Simulation summary

With MACE-MPA-0 (machine-learned potential), we obtain for MgCu2ZnO4 (Pm) (remark: without LO-TO splitting) a top optical phonon of 526 cm⁻¹. With DFT (LDA), we obtain for NaBrF (I4/mmm) (remark: without LO-TO splitting) a top optical phonon of 365 cm⁻¹. Calculations on AuGaAsCl (I2₁2₁2₁) with MACE-MPA-0 (machine-learned potential) (remark: without LO-TO splitting) yield a top optical phonon of 250 cm⁻¹. With EAM (force field), we obtain for TaAl₃ (Cmmm) (remark: doubtful: it relaxed to a cell whose proportions differ from the given one's by over 8%; without LO-TO splitting) a top optical phonon of 285 cm⁻¹. With PET-MAD-S 1.6 (machine-learned potential), we obtain for VN (P-6m2) (at the lattice parameters of NbN) (remark: without LO-TO splitting) a top optical phonon of 414 cm⁻¹. With PET-OMat-S (machine-learned potential), we obtain for ordered Ga₀.₇₅Al₀.₂₅As (P-4m2) ((001) plane strained biaxially by +1%) (remark: without LO-TO splitting) a top optical phonon of 360 cm⁻¹. Calculations on NaAlSi (P4/nmm) (uniaxially strained by +1.5% along [001]) with vdW-DF-cx (remark: without LO-TO splitting) yield a top optical phonon of 398 cm⁻¹. Calculations on Ba2SbVO6 (Fm-3m) with PET-OMat-S (machine-learned potential) (remark: without LO-TO splitting) yield a top optical phonon of 735 cm⁻¹.